Calculations on MgHfIrGa (F-43m) with GGA-PBEsol yield a C<sub>44</sub> of 81.20 GPa and a Poisson's ratio (Voigt–Reuss–Hill average) of 0.361.
Calculations on GeSSe (Cc) with HSE06+BSE yield a lowest direct exciton binding energy of 0.458 eV, a spectral position of the lowest-energy bright exciton of 2.859 eV and a 589 nm refractive index with excitonic contributions included of 2.817.
With HSE, we obtain for RhAg<sub>2</sub>RbF<sub>6</sub> (R-3) (biaxial ε<sub>∥</sub> = -0.8%, (11-20) plane) a calculated smallest direct gap of 3.804 eV.
Calculations on AuBr<sub>3</sub> (R-3m) with vdW-DF3-opt2 yield a calculated band-gap energy of 0.0 eV.
Calculations on Zr<sub>3</sub>NbCN<sub>3</sub> (Pmm2) with PET-OMat-S (machine-learned potential) yield a compression modulus of 244 GPa.
Calculations on Ru<sub>4</sub>Sc<sub>2</sub>BCSi<sub>2</sub> (Amm2) with WC yield a density of states within about 0.2 eV of the Fermi energy of 0.346 states/eV per atom.
Calculations on Cu<sub>2</sub>Au<sub>2</sub>Ag (C2/m) with EAM (force field) (remark: doubtful: it relaxed to a cell whose proportions differ from the given one's by over 8%) yield an aggregate shear-wave velocity V<sub>S</sub> of 1.552 km s⁻¹ and a Debye temperature from elastic wave velocities of 211.5 K.
With PET-OMat-S (machine-learned potential), we obtain for La2AsTe (R-3m) (-1% biaxial strain in the (11-20) plane) (remark: without LO-TO splitting) a top zone-centre optical mode of 174 cm⁻¹.
Calculations on Al<sub>3</sub>Cu<sub>2</sub>RhZr<sub>3</sub> (P-62m) with GGA-PBEsol yield a C<sub>33</sub> of 189.3 GPa, a C<sub>44</sub> of 96.14 GPa, a Poisson's ratio (Voigt–Reuss–Hill average) of 0.292, a longitudinal acoustic velocity (polycrystalline average) of 5.950 km s⁻¹, an aggregate shear-wave velocity V<sub>S</sub> of 3.224 km s⁻¹ and a Debye temperature from elastic wave velocities of 421.0 K.
With GGA-PBEsol, we obtain for LiScAuAl (F-43m) a harmonic average of the effective mass of holes over crystal directions of 0.426 m_e, a polycrystalline shear modulus in the Voigt-Reuss-Hill approximation of 62.71 GPa, a VRH-averaged elastic modulus E of 155.4 GPa, a C<sub>11</sub> of 147.9 GPa and a C<sub>12</sub> of 75.28 GPa.
With LDA, we obtain for Al<sub>4</sub>Ni<sub>3</sub>Fe (P4/mmm) (biaxial ε<sub>∥</sub> = +2.4%, (100) plane) a density of states within about 0.2 eV of the Fermi energy of 0.604 states/eV per atom.
Calculations on Mg<sub>2</sub>SeTe (R3m) (-3.6% (0001) biaxial strain, out-of-plane dimension fixed) with r²SCAN yield a lowest zone-centre optic mode frequency (negative when imaginary) of 41.25 cm⁻¹.